{"compound": "dinickel boride", "space_group": "#140", "system": "(100) surface plane, 5.0 Å thick layer", "method": "LDA", "work function Φ [eV]": 4.69}
{"compound": "L10 PdAu", "space_group": "#123", "system": "(110) surface plane, 8.0 Å thick layer", "method": "PBE", "remark": "doubtful", "DOS within ~0.2 eV of E_F [states/eV per atom]": 0.961}
{"compound": "HfZrTiSe6", "space_group": "P3m1", "method": "PBE+D3(BJ)", "a [Å]": 3.651, "unit-cell parameter c [Å]": 17.89}
{"compound": "WMoAl10", "space_group": "#149", "system": "Cd(Al) (site 2 of 5), site fraction 1/30", "method": "PBE", "substitutional energy [eV]": 1.44}
{"compound": "karrooite (MgTi2O5)", "space_group": "Cmcm", "system": "(001) surface, 14.8 Å film", "method": "PBE", "remark": "doubtful: it includes the strain energy of another functional's geometry", "surface energy σ [J m⁻²]": 1.03}
{"compound": "ferroelectric lithium tantalate", "space_group": "#161", "system": "(11-20) surface plane, 10.4 Å thick layer", "method": "WC", "E_vac − E_CBM [eV]": 3.27}
{"compound": "HfTiN2", "space_group": "#1", "system": "neutral v(Ti) (site 1 of 3), 24-atom host supercell", "method": "LDA", "DOS within ~0.4 eV of E_F [states/eV per atom]": 0.316}
{"compound": "WMo2Re2S10", "space_group": "#8", "system": "free-standing 2D crystal, 2-layer-thick film", "method": "PBE+D3(BJ)", "remark": "doubtful", "VBM depth below vacuum [eV]": 4.68}
{"compound": "Pd6GeSi2", "space_group": "#157", "system": "Al(Si), site fraction 1/6", "method": "PBEsol", "DOS within ~0.4 eV of E_F [states/eV per atom]": 0.246}
{"compound": "WMo2S6", "space_group": "Cm", "system": "sheet, 2 layers", "method": "optB88-vdW", "remark": "doubtful", "E_vac − E_CBM [eV]": 4.42}
{"compound": "ZrTiSeS5", "space_group": "Pm", "system": "sheet, 2 layers", "method": "PBE+D3(BJ)", "remark": "doubtful", "E_vac − E_CBM [eV]": 5.49}
{"compound": "KNaI2", "space_group": "#166", "system": "(11-20) surface plane, 7.1 Å thick layer", "method": "PW91", "VBM depth below vacuum [eV]": 4.94}